First-principles data

1. Rb$_2$NaRhCl$_6$ (space group P-3m1): hybrid DFT (HSE06) atomic volume 30 Å³/atom